Computed values

crystal; space group; case; functional; remark; result
CsNi₂F₆; I4₁/amd, no. 141; neutral Cs vacancy, 36-site supercell; r2SCAN; -; "density of states within about 0.4 eV of the Fermi level 0.250 states/eV per atom; spin polarisation near the Fermi level 52.24 %; net spin moment of the cell 11 μB; largest spin moment on one atom 1.304 μB"
MgZrPd; P31m, no. 157; -; r²SCAN+D3(BJ)+SOC; doubtful: the average over energy may be far from the value at the Fermi level itself, and can even change the other way; density of states within about 0.4 eV of the Fermi level 0.791 states/eV per atom